Simulation summary

According to optB88-vdW, trigonal TaWSSe3 (P3m1, no. 156) (+0.75% (0001) biaxial strain) has a calculated energy band gap of 0.00 eV. At the DFT-r2SCAN level, trigonal Au2In6Sn (P-3m1, no. 164) (+2.4% (0001) biaxial strain) shows an average in-plane normal stress (+ tensile, − compressive) of 2.235 GPa. At the DFT-PBEsol level, Cd2MnSeTe2 (Imm2) (-1% biaxial strain in the (001) plane) shows an atomic volume of 30.5 Å³ per atom. According to DFT-PBE, cubic Mo5W3 (Im-3m, no. 229) has a calculated energy band gap of 0.00 eV.